Computed values

1. In2PAs (I-42d), (110) surface, 4.3 Å film: DFT-PBE IP 5.25 eV
2. NbZrCN(110) (P4/mmm, #123), t_film = 4.5 Å: DFT-PBEsol specific surface energy 1.72 J/m^2
3. boron phosphide (P6_3/mmc, #194), two-dimensional structure, N = 2 layers: vdW-DF-C09 electron affinity χ 5.05 eV
4. NbWS2Se2 (P3m1, #156), neutral Se vacancy defect (next to 3 W), 24-atom supercell: PBE+D3(BJ) average outward displacement of the defect's nearest neighbors -0.055 angstrom, largest host-atom relaxation distance 0.066 angstrom
5. SnPbSTe (R3m, #160): MACE-MPA-0 (machine-learned potential) E_f -0.41 eV per atom
6. HfTiN (Cmmm), (010) surface, 15.1 Å film: DFT-PBEsol (remark: doubtful: it includes the strain energy of another functional's geometry) specific surface energy 2.99 J/m^2
7. K2NiO2 (I4/mmm, #139), neutral K vacancy defect, 25-atom supercell at -1% (001) epitaxial strain: r2SCAN+rVV10 total spin moment ms of the cell 11 Bohr magnetons, largest atomic spin magnetic moment 1.368 Bohr magnetons
8. BaAl5O9 (P63/mmc), S substituting for O (site 1 of 3), 1 in 18: DFT-PBE length of lattice vector a 5.719 angstrom, c-axis length 14.16 angstrom, doped-site bond distance d_avg, averaged over the 2 nearest neighbours 2.251 angstrom, change in cell volume per atom 5.423 %
9. Cd3SSe2 (Imm2): HSE06@PBE calculated direct gap Eg,dir 1.526 eV
10. MgCu2-type SrPt2, neutral interstitial H, 24-atom supercell: PW91 DOS near EF (about ±0.4 eV) 0.540 states/eV per atom
11. FeCoSi4(11-20) (R-3m, #166), t_film = 7.6 Å: DFT-PBEsol (remark: doubtful) ⟨dNN⟩ 2.291 angstrom, extent of the slab's atomic coordinates along the surface normal 5.889 angstrom, minimum atomic pair distance r_min 2.265 angstrom
12. Pt2GeSi (P2_1/m, #11): DFT-PBE volume 16.2 Å^3/atom
13. L12 Pd3Pt (Pm-3m, #221): DFT-PBE volume 15.3 Å^3/atom
14. Ba2ZrTiO6 (Cm, #8), neutral interstitial Cu, 30-atom supercell, referenced to the pure elements: DFT-PBEsol (remark: doubtful) defect formation enthalpy ΔHf 4.51 eV
15. Ge3Si13 (Cm, #8), neutral Ge vacancy defect (next to 3 Ge and 1 Si), 32-atom supercell, Ge-rich conditions: DFT-PBEsol defect formation enthalpy ΔHf 2.48 eV
16. wurtzite GaP (P63mc), (11-20) surface, 7.7 Å film: rSCAN IP 5.88 eV; vs experimental value: GaP (F-43m): ionisation energy 6 eV (approximate)
17. MnPdTe2(11-20) (P-3m1, #164), t_film = 6.2 Å: DFT-PBEsol E_vac − EF 4.70 eV
18. bismuth oxyselenide (I4/mmm, #139), neutral O vacancy defect, 25-atom supercell, referenced to the pure elements: DFT-PBEsol defect formation enthalpy ΔHf 3.24 eV
19. Sc2AlN3(100) (Cmc2_1, #36), t_film = 16.0 Å: DFT-PBEsol ⟨dNN⟩ 1.965 angstrom, extent of the slab's atomic coordinates along the surface normal 14.05 angstrom, minimum atomic pair distance r_min 1.883 angstrom
20. B1 lead sulfide(110), t_film = 10.6 Å: DFT-HSE06 calculated direct gap Eg,dir 0.495 eV; vs experimental value: bulk PbS (rocksalt, Fm-3m): smallest direct gap 0.41 eV (300 K, direct)
21. wurtzite SiGe: DFT-PBEsol volume 21.7 Å^3/atom
22. iron palladium(11-20) (R-3m, #166), t_film = 8.2 Å: DFT-PBE net magnetization 1.64 μB/atom
23. InGaS3 (R32, #155): PET-MAD-S 1.6 (machine-learned potential) compression modulus 88 GPa
24. TiCo(110) (Pm-3m, #221), t_film = 4.1 Å: DFT-r2SCAN (remark: doubtful: it includes the strain energy of another functional's geometry) specific surface energy 2.18 J/m^2